DFT results

Compound	Space group	System	Theory	Remark	Result
MnFe2Al4	R-3m, #166	-	DFT-LDA	not the ground state; doubtful: it includes the strain energy of another functional's geometry	E_form -0.26 eV/atom
AuIn2AsS2	I-4m2, #119	-	DFT (PBEsol)	-	mean atomic volume 25.1 Å3/atom
CsLaSn2O6	P4/mmm, #123	-	r2SCAN meta-GGA	-	unit-cell edge length a 4.123 Å; c-axis length 8.222 Å; crystallographic density Dx 7.190 g/cm3; average nearest-neighbor distance ⟨dNN⟩ 2.217 Å; shortest Sn–X distance (X in the first shell) 2.051 Å; first-shell Sn bond distance (max.) 2.085 Å
La4IrSeS2	P2/m, #10	-2.4% uniaxial strain along [001]	DFT (PBEsol)	-	electronic density of states near the Fermi level (within about 0.2 eV) 0.718 states/eV per atom; strain energy Es 3.685 meV atom⁻¹; uniaxial stress (tension positive) -1.877 GPa
Ti5Fe	Cmmm	-	DFT (PBEsol)	without LO-TO splitting	top zone-centre optical mode 271 1/cm
Ag2AuSn	P4/mmm, #123	-	DFT (PBEsol)	-	crystallographic density Dx 12.08 g/cm3; average nearest-neighbor distance ⟨dNN⟩ 2.915 Å; unit-cell edge length a 4.123 Å; c-axis length 4.298 Å; ⟨dNN⟩ (Ag site, 12-fold coordination) 2.957 Å
Hf4Ni3Zn	P4/mmm, #123	-	SevenNet-l3i5 (machine-learned potential)	-	Hill shear modulus 28.04 GPa; Hill-averaged Young's modulus 78.90 GPa; elastic tensor component C11 178.2 GPa; elastic tensor component C12 118.1 GPa; elastic tensor component C13 126.9 GPa; elastic tensor component C33 170.7 GPa
Mn5Co6Si	Immm, #71	+4.5% biaxial strain in the (001) plane	MACE-MPA-0 (machine-learned potential)	-	strain energy Es 47.59 meV atom⁻¹; half-trace of the in-plane stress tensor (compression negative) 13.17 GPa